With r2SCAN+rVV10, we obtain for KBeGaBr4 (P21/m) a formation energy of -1.21 eV/atom. Calculations on Eu6NpO12 (R-3) with r²SCAN yield a formation energy of -3.24 eV/atom. With r²SCAN, we obtain for Sr2Mg4InGe3 (P-4m2) a formation energy of -0.47 eV/atom. With r2SCAN+rVV10, we obtain for KNaYCl5 (C2/c) a formation energy of -2.43 eV/atom. With r²SCAN, we obtain for GdY2Mg3Pd2Ag (Amm2) a formation energy of -0.54 eV/atom. Calculations on BiCu3O6 (Cmmm) with r²SCAN yield a formation energy of -0.72 eV/atom. With r²SCAN, we obtain for CaScOsO6 (P-31c) a formation energy of -2.33 eV/atom. Calculations on BaGaPO (P3m1) with r²SCAN yield a formation energy of -1.71 eV/atom. Calculations on Zr6NbZn5 (Immm) with r²SCAN yield a formation energy of -0.24 eV/atom. Calculations on BaCe3S6 (P21/m) with r2SCAN+rVV10 yield a formation energy of -2.34 eV/atom. With r2SCAN+rVV10, we obtain for C6H10ClN3 (C2/c) a formation energy of -0.23 eV/atom. Calculations on H3B3O6 (Pnma) with r2SCAN+rVV10 yield a formation energy of -2.02 eV/atom. In the lab, H3B3O6 (Pnma) shows a formation enthalpy of -797.5 kJ/mol for HBO2 (III, orthorhombic, 298 K). With r²SCAN, we obtain for La3RhAl3Ge2 (P-62m) a formation energy of -0.85 eV/atom. Calculations on Sr2PdPtGa4 (Amm2) with r²SCAN yield a formation energy of -0.73 eV/atom. With r²SCAN, we obtain for Mg2PdAu4 (I4/mmm) a formation energy of -0.46 eV/atom. With r²SCAN, we obtain for ZrNi4Cu (F-43m) a formation energy of -0.34 eV/atom. Calculations on Ba4In3 (C2/c) with r²SCAN yield a formation energy of -0.43 eV/atom. With r²SCAN, we obtain for Mg3In3Sn2 (Pmmm) a formation energy of -0.07 eV/atom. Calculations on HfCu2Ga3 (Cmmm) with r²SCAN yield a formation energy of -0.24 eV/atom. With r²SCAN, we obtain for cubic dysprosium dihydride a formation energy of -0.81 eV/atom. In the lab, DyH2 (Fm-3m) shows a formation enthalpy of -52.7 kcal/mol (from dissociation pressures). Calculations on Sr2PaP3 (C2/m) with r2SCAN+rVV10 yield a formation energy of -1.45 eV/atom. With r2SCAN+U, we obtain for AgCrP2O7 (P21/c) a formation energy of -2.21 eV/atom. Calculations on RbUI6 (C2/m) with r2SCAN+rVV10 yield a formation energy of -1.12 eV/atom. Calculations on Sc4IrPt2 (R-3m) with r²SCAN yield a formation energy of -1.16 eV/atom. With r²SCAN, we obtain for CaScSn6 (P4/mmm) a formation energy of -0.29 eV/atom. With r²SCAN, we obtain for Sc2CoNi (Fm-3m) a formation energy of -0.39 eV/atom. Calculations on MnAlF5 (Immm) with r2SCAN+U yield a formation energy of -3.47 eV/atom. Calculations on Mn3GeC (I4/mcm) with r²SCAN yield a formation energy of -0.12 eV/atom. Calculations on La3Au2N (C2/c) with r²SCAN yield a formation energy of -1.03 eV/atom. With r²SCAN, we obtain for W5RuIr4 (P4/mmm) a formation energy of -0.22 eV/atom. With r²SCAN, we obtain for PbHgTc2O8 (R-3m) a formation energy of -1.32 eV/atom. With r2SCAN+rVV10, we obtain for C14H9BrOS (P21) a formation energy of -0.02 eV/atom.